{"formula": "delta-Ni2Al3", "xc": "BEEF-vdW", "density of states within about 0.4 eV of the Fermi level [states/eV per atom]": 0.296}
{"formula": "NaMg2AlS4", "sg": "I-42m", "xc": "MACE-MPA-0 (machine-learned potential)", "volume [Å³/atom]": 23.0}